crystal  space group  case  functional  remark  result
MgLaScO4  I4mm  -  DFT (r2SCAN)  -  E_form -3.30 eV atom⁻¹
InAl4As3Sb2  R3m  -  PET-OMat-S (machine-learned potential)  without LO-TO splitting  highest-frequency Γ mode without LO–TO splitting 353 1/cm
YSi2TaO8  I-4m2  -1% uniaxial strain along [100]  DFT (PBE)  -  calculated electronic band gap 3.36 eV
ScBN2  P-6m2  -  rev-vdW-DF2  -  calculated density 3.184 g/cm^3; mean NN distance 1.854 Å; unit-cell edge length a 3.210 Å; length of lattice vector c 4.895 Å; average of the 3 shortest interatomic distances from the Sc site 1.854 Å
NbTaO5  Pm  under biaxial strain of +2% in the (001) plane  DFT (r2SCAN)  -  calculated minimum vertical band gap 2.417 eV
TiCo2MnO6  R3  -  DFT (PBEsol)  -  net magnetic moment μ 0.30 μB/atom
NbZrSr2O6  I4/m  under biaxial strain of +2.4% in the (100) plane  DFT (PBE)  -  V/N 14.2 Å3/atom
LaNi4Zn  P-6m2  -  optB88-vdW  -  DOS within ~0.2 eV of E_F 0.668 states/eV per atom
InAu  P4/mmm  -  DFT-LDA  -  DOS within ~0.2 eV of E_F 0.277 states/eV per atom; mean magnitude of the group velocity on the Fermi surface 12.90 10⁵ m/s
hexagonal GaP  -  sheared by +1.8% between the [0001] and [11-20] axes  DFT (PBEsol)  -  lowest ω_opt(Γ) (< 0 if imaginary) 74.53 1/cm
Sn2Cu2CeLa  P-3m1  under biaxial strain of +3% in the (11-20) plane  DFT (PBE)  -  strain along the (11-20) plane normal -1.895 %
ordered W0.5Mo0.5Se2  -  2D sheet, constrained to the WMoS4 lattice  DFT (PBEsol)  -  calculated electronic band gap 1.35 eV